DFT results

r²SCAN+rVV10 run on orthorhombic SbSe2 [Cmcm] finished: atomic volume = 25.8 Å3/atom
r2SCAN meta-GGA run on monoclinic Sr3CaMg [C2/m] finished: atomic volume = 46.1 Å3/atom
r2SCAN meta-GGA run on monoclinic NiHfON [P2_1/m] finished: atomic volume = 10.5 Å3/atom
r2SCAN meta-GGA run on tetragonal URuSb2 [P4/nmm] finished: atomic volume = 22.9 Å3/atom
r2SCAN meta-GGA run on monoclinic VW2Mo2 [C2/m] finished: atomic volume = 15.3 Å3/atom
r²SCAN+U run on tetragonal Sr2CuO2(CO3) [I4/m] finished: atomic volume = 12.7 Å3/atom
r2SCAN meta-GGA run on orthorhombic Sc2TaRu3 [Cmmm] finished: atomic volume = 16.1 Å3/atom
r2SCAN meta-GGA run on monoclinic Ag2Pb2NpO6 [C2/m] finished: atomic volume = 20.1 Å3/atom
r2SCAN meta-GGA run on Co4Rh3Ir2 [C2/m] finished: atomic volume = 12.8 Å3/atom
r2SCAN meta-GGA run on monoclinic Ce3ThPu2P6 [C2/m] finished: atomic volume = 25.4 Å3/atom
r2SCAN meta-GGA run on monoclinic YGaO3 [C2/c] finished: atomic volume = 13.3 Å3/atom
r2SCAN meta-GGA run on tetragonal ordered Ba0.375Ca0.625 [P4mm] finished: atomic volume = 51.3 Å3/atom
r²SCAN+rVV10 run on monoclinic Rb2Tl2CdBr6 [C2/m] finished: atomic volume = 36.7 Å3/atom
r2SCAN meta-GGA run on La8PdAu2 [C2/m] finished: atomic volume = 30.9 Å3/atom
r2SCAN meta-GGA run on Y2Rh4Ge3 [Cmce] finished: atomic volume = 16.9 Å3/atom
r²SCAN+rVV10 run on monoclinic Ni5PtTe12 [C2/m] finished: atomic volume = 23.8 Å3/atom
r2SCAN meta-GGA run on monoclinic Ca3Ni2Si4 [C2/m] finished: atomic volume = 18.9 Å3/atom
r2SCAN meta-GGA run on monoclinic Ba3Sr2Ca4 [C2/m] finished: atomic volume = 53.6 Å3/atom
r2SCAN meta-GGA run on monoclinic TiTa2C2 [C2/c] finished: atomic volume = 12.7 Å3/atom
r2SCAN meta-GGA run on tetragonal Y2Pt4In3Ge [P-4m2] finished: atomic volume = 20.7 Å3/atom
r²SCAN+rVV10 run on orthorhombic ordered CuGe0.75Si0.25O3 [Pmm2] finished: atomic volume = 11.6 Å3/atom
r2SCAN meta-GGA run on monoclinic Na2CdPtO4 [P2/m] finished: atomic volume = 12.0 Å3/atom
r²SCAN+rVV10 run on monoclinic C2H8Cl5Hg2N [P2_1/c] finished: atomic volume = 15.1 Å3/atom
r2SCAN meta-GGA run on tetragonal tin monophosphide (SnP) [P4/mmm] finished: atomic volume = 23.0 Å3/atom